Calculated properties

crystal & space group & case & method & remark & result \\
\hline
IGZO & P2/m & antimony on the gallium site, Ga and Zn ordered in rows, charge +2, atom: O with 1 Ga at 1.95 Å, 1 Sb at 2.05 Å and 2 Zn at 2.10 Å, 2.1 Å from the defect & r²SCAN & - & ground-state Bader charge of O -1.29 e; change in O Bader charge relative to the perfect crystal 0.01 e \\
reaction Al(CH3CH(CH2)CH3)3F* + TiF3* → Al(CH3CH(CH2)CH3)2F* + Ti(CH3CH(CH2)CH3)F3* on Al-terminated γ-TiAl(110) & - & - & RPBE//rev-vdW-DF2 & this method puts whole depositions too far uphill; may include the slab's own magnetism & reaction energy for separately adsorbed reactants and products -0.60 eV \\